DFT results

| Crystal | Symmetry | System | Theory | Remark | Result |
|---|---|---|---|---|---|
| monoclinic Ni-Zn compound Ni₇Zn₃ | C2/m | (010) facet, 3.6 Å thick film | DFT (PBEsol) | - | density of states within about 0.2 eV of the Fermi level 1.467 states/eV per atom; spin polarisation near the Fermi level -58.20 %; largest spin moment on one atom 0.447 μB |
| HfVS₂Se₂ | - | Va_V× center in a sheet, supercell size: 36 atoms | HSE12 | - | net spin moment of the cell 3.493 μB; largest spin moment on one atom 1.671 μB |
| Ga5Al3P3As5 | P3m1 | neutral Al-on-P antisite (site 2 of 3), 48-atom cell | DFT (PBEsol) | doubtful | net spin moment of the cell 0.118 μB; largest spin moment on one atom 0.013 μB |
| antimony(III) selenide | - | Bi_Se center (site 1 of 2) in a sheet, 1 out of 18 | HSE06 hybrid DFT | doubtful: the result may have an error that comes from the set-up or the analysis | work function 4.32 eV |